Calculated properties

RuAsSe (space group P21/c), (110) surface, 8.2 Å film / HISS / theoretical E$_{gap}$ 0.9 eV
orthorhombic WNi$_{2}$Si$_{3}$ (space group Pmc2$_{1}$, no. 26) / HSE / theoretical E$_{gap}$ 0.0 eV
(110)-oriented tetragonal Ir$_{4}$CoAl$_{5}$ surface (space group P4/mmm, no. 123), 8.4 Å thick layer / HSE / theoretical E$_{gap}$ 0.0 eV
(11$\bar{2}$0)-oriented rhombohedral Ti$_{2}$CSb surface (space group R$\bar{3}$m, no. 166), 4.8 Å thick layer / HSE / theoretical E$_{gap}$ 0.0 eV
(100)-oriented monoclinic Sn$_{2}$GeSi$_{2}$ surface (space group C2/m, no. 12), 10.4-Å-thick slab passivated with hydrogen / HSEsol / theoretical E$_{gap}$ 0.6 eV
RaPtBr3Cl3 (space group Cm) / GGA-PBEsol / theoretical E$_{gap}$ 1.1 eV
MgCd4S3TeSe (space group Pm) / revM06 / theoretical E$_{gap}$ 2.7 eV
tetragonal Au$_{5}$Zn$_{4}$Ge (space group P4/mmm, no. 123) / vdW-DF / theoretical E$_{gap}$ 0.0 eV
Na$_{3}$Sr$_{3}$Sb$_{2}$Bi, (10$\bar{1}$0) surface slab, roughly 14 angstroms thick, using the ordered phase's crystallographic axes, outermost strontium atoms replaced by barium / r²SCAN / theoretical E$_{gap}$ 0.8 eV
orthorhombic MoSeTe (space group Pnnm, no. 58), nanosheet, N = 2 layers / HSEsol / theoretical E$_{gap}$ 1.6 eV
triclinic BaSr$_{3}$Cu$_{4}$O$_{6}$ (space group P1, no. 1) / GGA-PBEsol / theoretical E$_{gap}$ 1.7 eV
monoclinic Ti$_{3}$In$_{2}$Se$_{6}$ (space group C2/m, no. 12) / HSE / theoretical E$_{gap}$ 0.0 eV
ScGaAl, (001) surface slab, roughly 8 angstroms thick, using the ordered phase's crystallographic axes, outermost gallium atoms replaced by cadmium / HSE / theoretical E$_{gap}$ 0.0 eV
trigonal LiRaFeF$_{6}$ (space group P312, no. 149) / HSE / theoretical E$_{gap}$ 5.3 eV
CeAgPb (space group P63mc) / HSE / theoretical E$_{gap}$ 0.0 eV
MgRh$_{2}$Zn$_{2}$, (100) surface slab, approximately 14 Å thick, indexed in the unit cell of the ordered structure / HSE12s / theoretical E$_{gap}$ 0.0 eV
Ta4Co5, (100) film, about 12 Å thick ({110} on the underlying cubic axes), with Ni for the outermost Co / HSE / theoretical E$_{gap}$ 0.0 eV
(010)-oriented orthorhombic Ta$_{3}$Nb$_{2}$C$_{5}$ surface (space group Immm, no. 71), 6.7 Å thick layer / r²SCAN / theoretical E$_{gap}$ 0.0 eV
Zn2SnGeAs4 (space group I-4), (100) surface, 11.5 Å film / BEEF-vdW / theoretical E$_{gap}$ 0.5 eV
Ga2AlP2Sb (space group Cm), (010) surface, 8.0 Å film / SCAN / theoretical E$_{gap}$ 1.3 eV
(010)-oriented orthorhombic TiPdSi surface (space group Pnma, no. 62), 5.6 Å thick layer / r2SCAN+D3(BJ) / theoretical E$_{gap}$ 0.0 eV
Mg$_{3}$Ga, (111) surface slab, roughly 12 Å in thickness, outermost Ga sites occupied by In / HSE / theoretical E$_{gap}$ 0.0 eV
Zn2BiSbN4 (space group Pmn21) / B3LYP / theoretical E$_{gap}$ 2.1 eV
(110)-oriented tetragonal Cd$_{4}$SnSe$_{5}$ surface (space group I4/mmm, no. 139), 11.4 Å thick layer / r²SCAN / theoretical E$_{gap}$ 0.0 eV
Mo2PtC (space group P-3m1) / r²SCAN / theoretical E$_{gap}$ 0.0 eV
orthorhombic NaLi$_{7}$O$_{8}$ (space group Imm2, no. 44) / LDA / theoretical E$_{gap}$ 3.0 eV
Hg2Al7InSb8Te2 (space group Pm) / sX-LDA / theoretical E$_{gap}$ 1.0 eV
Ba2CdB2O6, (100) film, about 8 Å thick, with Sr for the outermost Ba / HSE12s / theoretical E$_{gap}$ 4.4 eV
rhombohedral ScI$_{3}$ (space group R$\bar{3}$, no. 148), nanosheet, N = 3 layers / LDA / theoretical E$_{gap}$ 2.1 eV
(100)-oriented tetragonal K$_{2}$NaNbO$_{4}$ surface (space group I$\bar{4}$, no. 82), 11.4 Å thick layer / HSE12s / theoretical E$_{gap}$ 4.9 eV
(110)-oriented monoclinic Y$_{3}$CoTe surface (space group P2$_{1}$/m, no. 11), 3.5 Å thick layer / HSE / theoretical E$_{gap}$ 0.0 eV
(100)-oriented orthorhombic IrCo$_{4}$Al$_{5}$ surface (space group Cmmm, no. 65), 8.1 Å thick layer / HSE / theoretical E$_{gap}$ 0.0 eV